Calculated properties

r2SCAN gives a neutral vacancy on the Co sublattice in B2Co2La (I4/mmm) (25-atom cell) an average outward breathing displacement of the defect's nearest neighbours of -0.177 Å and a maximum atomic displacement in the host lattice of 0.243 Å.
r2SCAN predicts that a neutral Pd vacancy (site 2 of 5) in HfPd14Ag (P4/mmm) (32-atom cell) has an average outward breathing displacement of the defect's nearest neighbours of -0.025 Å and a maximum atomic displacement in the host lattice of 0.042 Å.
r2SCAN+D3(BJ) predicts that a neutral vacancy on the Se sublattice (site 3 of 5) in Hf2Se10SnZr2 (P-3m1) (45-atom cell) has an average outward breathing displacement of the defect's nearest neighbours of 0.331 Å and a maximum atomic displacement in the host lattice of 0.353 Å.
PBEsol gives a neutral W vacancy (site 2 of 2) in TaW2CrN4 (P1) (32-atom cell) an average outward breathing displacement of the defect's nearest neighbours of 0.074 Å and a maximum atomic displacement in the host lattice of 0.166 Å.
r2SCAN predicts that a neutral vacancy on the Mg sublattice in Cu4MgSc (F-43m) (48-atom cell) has an average outward breathing displacement of the defect's nearest neighbours of -0.025 Å and a maximum atomic displacement in the host lattice of 0.195 Å.
r2SCAN gives a neutral vacancy on the Rh sublattice (next to 8 Al, 2 Co and 4 Rh) in Al6Co2Rh3Ru (P4/mmm) (48-atom cell) an average outward breathing displacement of the defect's nearest neighbours of -0.017 Å and a maximum atomic displacement in the host lattice of 0.031 Å.
r2SCAN predicts that a neutral vacancy on the Ca sublattice (next to 1 Al, 6 Ca and 7 Mg) in AlCa6Mg5 (C2/m) (24-atom cell) has an average outward breathing displacement of the defect's nearest neighbours of -0.321 Å and a maximum atomic displacement in the host lattice of 1.327 Å.
r2SCAN predicts that a neutral vacancy on the N sublattice (site 5 of 7) in Al3Ga3N7Sc (Cm) (42-atom cell) has an average outward breathing displacement of the defect's nearest neighbours of -0.092 Å and a maximum atomic displacement in the host lattice of 0.158 Å.
r2SCAN predicts that a neutral vacancy on the Cu sublattice (next to 4 Ag, 2 Al and 6 Cu) in Ag6AlCu5 (Amm2) (36-atom cell) has an average outward breathing displacement of the defect's nearest neighbours of 0.015 Å and a maximum atomic displacement in the host lattice of 0.208 Å.
r2SCAN gives a neutral Sn-on-As antisite in CuSnAsS4 (Imma) (28-atom cell) an average outward breathing displacement of the defect's nearest neighbours of 0.015 Å and a maximum atomic displacement in the host lattice of 0.057 Å.
r2SCAN predicts that a neutral vacancy on the C sublattice (next to 4 Ta and 2 Zr) in C4Ta3Zr (I4/mmm) (32-atom cell) has an average outward breathing displacement of the defect's nearest neighbours of 0.067 Å and a maximum atomic displacement in the host lattice of 0.127 Å.
r2SCAN gives neutral antisite W on the Ta sublattice in Ta3W (R-3m) (32-atom cell) an average outward breathing displacement of the defect's nearest neighbours of -0.033 Å and a maximum atomic displacement in the host lattice of 0.038 Å.
r2SCAN gives neutral antisite Ag on the Rb sublattice in AgKPRb (Amm2) (32-atom cell) an average outward breathing displacement of the defect's nearest neighbours of -0.143 Å and a maximum atomic displacement in the host lattice of 0.631 Å.
r2SCAN+D3(BJ) predicts that a neutral vacancy on the Se sublattice (site 5 of 7) in Hf3S3Se7Sn2 (P3m1) (45-atom cell) has an average outward breathing displacement of the defect's nearest neighbours of 0.045 Å and a maximum atomic displacement in the host lattice of 0.562 Å.
r2SCAN predicts that neutral antisite Mg on the Sr sublattice (next to 7 Zn) in MgSr4Zn3 (Pmm2) (32-atom cell) has an average outward breathing displacement of the defect's nearest neighbours of -0.084 Å and a maximum atomic displacement in the host lattice of 0.196 Å.
r2SCAN gives a neutral vacancy on the As sublattice (site 1 of 6) in Al3As3InP (Pm) (32-atom cell) an average outward breathing displacement of the defect's nearest neighbours of -0.191 Å and a maximum atomic displacement in the host lattice of 0.519 Å.
r2SCAN gives a neutral vacancy on the Cd sublattice (site 2 of 2) in Cd2HgS3 (P3m1) (24-atom cell) an average outward breathing displacement of the defect's nearest neighbours of -0.080 Å and a maximum atomic displacement in the host lattice of 0.186 Å.
r2SCAN gives a neutral P-on-As antisite (site 4 of 5) in In7GaP3As5 (P1) (32-atom cell) an average outward breathing displacement of the defect's nearest neighbours of -0.061 Å and a maximum atomic displacement in the host lattice of 0.071 Å.
r2SCAN gives a neutral vacancy on the Ga sublattice (site 1 of 6) in As5Ga6InP2 (Cm) (28-atom cell) an average outward breathing displacement of the defect's nearest neighbours of -0.161 Å and a maximum atomic displacement in the host lattice of 0.228 Å.
r2SCAN predicts that neutral antisite Ga on the Na sublattice in Br4GaNa (Pnma) (24-atom cell) has an average outward breathing displacement of the defect's nearest neighbours of 0.094 Å and a maximum atomic displacement in the host lattice of 0.140 Å.
r2SCAN gives neutral antisite Zn on the Te sublattice (site 1 of 3) in MgS3Te3Zn5 (P3m1) (36-atom cell) an average outward breathing displacement of the defect's nearest neighbours of -0.099 Å and a maximum atomic displacement in the host lattice of 0.230 Å.
r2SCAN gives a neutral vacancy on the Cu sublattice in CsCuNa2O2 (I4/mmm) (30-atom cell) an average outward breathing displacement of the defect's nearest neighbours of 0.121 Å and a maximum atomic displacement in the host lattice of 0.612 Å.
r2SCAN predicts that a neutral Cu vacancy in Mg4Au3Cu (R-3m) (32-atom cell) has an average outward breathing displacement of the defect's nearest neighbours of -0.020 Å and a maximum atomic displacement in the host lattice of 0.045 Å.
r2SCAN predicts that a neutral Se vacancy (site 1 of 2) in Hg4SSe2Te (P1) (32-atom cell) has an average outward breathing displacement of the defect's nearest neighbours of -0.201 Å and a maximum atomic displacement in the host lattice of 2.499 Å.